According to DFT (PBEsol), CuNaS in P4/nmm has a lowest q = 0 optical phonon frequency ν_opt (minus sign if imaginary) of 93.15 cm^-1.